Simulation summary

| Formula | Symmetry | Functional | Remark | ΔEf [eV per atom] |
|---|---|---|---|---|
| Au3Ni4 | C2/m | DFT-PBEsol | - | 0.10 |
| Ba4Mg3Al | P4/mmm | PET-OMAD-S (machine-learned potential) | - | -0.04 |
| rhombohedral VZr3HfO10 | R3m, #160 | DFT (r2SCAN) | - | -3.46 |
| rhombohedral InHgPSe | R3m, #160 | hybrid DFT (HSE06) | doubtful: it includes the strain energy of another functional's geometry | -0.33 |